| Compound | Space group | System | Functional | Density of states within about 0.4 eV of the Fermi level [states/eV per atom] |
|---|---|---|---|---|
| rhombohedral Y<sub>2</sub>Ir<sub>3</sub>Ga | R-3m | neutral Ir on the Y site (Ir<sub>Y</sub>), 48 atoms/cell | r²SCAN+SOC | 0.690 |